Calculated properties

* α-cristobalite SiO₂(101) surface with 4.9 single silanol groups per nm², band of the Hf-S stretch of SH bonded to Hf (mixed with the torsion of SH bonded to Hf; one mode per cell) at the reacting site after the step O-HfBr3* + H2S → O-HfBr2(SH)* + HBr (earlier: HfBr4 binds at O-H and loses Br as HBr), 1.6 nm² supercell: HSE06-D3(BJ) (remark: such values missed their lab check in r2SCAN+rVV10; the product may have lower forms; less sure, as it couples to atoms that were held) ν̃_harm 337 cm⁻¹